First-principles data

Co2AgCuAl6 (space group #156), pressurized to 12 GPa / DFT (r2SCAN) / relative volume change -7.613 %
In3Y4BN8 (space group #156), pressurized to 5 GPa / hybrid DFT (HSE06) / relative volume change -3.539 %
Cs2SnCl2At2 (space group #139), pressurized to 1 GPa / hybrid DFT (HSE06) / relative volume change -6.407 %
Gd2MoO6 (space group #121), pressurized to 4 GPa / DFT (PBEsol) / relative volume change -2.921 %
Zr2S (space group #194), pressurized to 5 GPa / DFT (r2SCAN) / relative volume change -3.684 %
TiMoTaC3 (space group P3m1), at 12 GPa / DFT (r2SCAN) / relative volume change -3.518 %
Cd2Sn2ZnSe5 (space group R3m), at 3 GPa / DFT (r2SCAN) / relative volume change -4.150 %
CoAg (space group R-3m), at 2 GPa / DFT (PBEsol) / relative volume change -1.239 %